Relaxed structures from a DFT study of cleavage through a sheet of Ti on Mo sites in the (100) plane of Mo (Im-3m); 2.52 Ti per nm² or 1 per 4 primitive cells of the plane, neutral cell, cut between atomic planes 1.58 Å apart

They can include metastable forms, forms that only their symmetry keeps from distorting, and reference structures, such as a clean host or a free molecule. Many lattices were held, and may come from another functional. Learned potentials proposed many of the starting structures, and made any amorphous part.

A slab (39 Mo and 1 Ti atoms), relaxed in r2SCAN with the first 8 atoms held:
40
Lattice="6.3028 0 0 0 6.3028 0 0 0 26.7" pbc="T T F"
Mo 1.576 1.575 12.553
Mo 4.727 1.575 12.553
Mo 1.576 4.727 12.553
Mo 4.727 4.727 12.553
Mo 0 0 14.128
Mo 3.152 0 14.128
Mo 0 3.151 14.128
Mo 3.152 3.151 14.128
Mo 1.402 1.401 6.364
Mo 4.903 1.75 6.364
Mo 4.553 4.552 6.365
Mo 1.751 4.902 6.364
Mo 3.166 0.013 7.798
Mo 3.144 3.143 7.8
Mo 0.013 3.165 7.798
Mo 6.297 6.296 7.799
Mo 1.574 1.573 9.405
Mo 4.731 1.579 9.408
Mo 1.58 4.73 9.408
Mo 4.727 4.727 9.407
Mo 0.003 0.003 10.968
Mo 3.156 0.004 10.964
Mo 0.004 3.155 10.964
Mo 3.153 3.153 10.966
Mo 1.574 1.573 15.707
Mo 4.724 1.566 15.71
Mo 1.567 4.724 15.71
Mo 4.72 4.719 15.703
Mo 3.156 0.007 17.261
Mo 3.143 3.142 17.293
Mo 0.007 3.155 17.261
Mo 6.293 6.293 17.295
Mo 1.563 1.563 18.882
Mo 4.726 1.579 18.875
Mo 1.58 4.725 18.875
Mo 4.701 4.7 18.858
Mo 3.291 0.186 20.277
Mo 0.187 3.29 20.277
Mo 6.117 6.116 20.307
Ti 3.077 3.077 20.438

A periodic cell of the crystal with a sheet of the guest (Mo39Ti), relaxed in r2SCAN with its height free:
{"group": "P4/mmm", "cell": {"a": 6.303, "c": 15.76}, "sites": [["Mo", "1b", 0, 0, 0.5], ["Mo", "2e", 0, 0.5, 0.5], ["Mo", "2g", 0, 0, 0.1005], ["Mo", "2g", 0, 0, 0.301], ["Mo", "2h", 0.5, 0.5, 0.0999], ["Mo", "2h", 0.5, 0.5, 0.3007], ["Mo", "4i", 0, 0.5, 0.1], ["Mo", "4i", 0, 0.5, 0.2999], ["Mo", "4j", 0.25, 0.25, 0], ["Mo", "8r", 0.2492, 0.2492, 0.3996], ["Mo", "8r", 0.2501, 0.2501, 0.1999], ["Ti", "1d", 0.5, 0.5, 0.5]]}
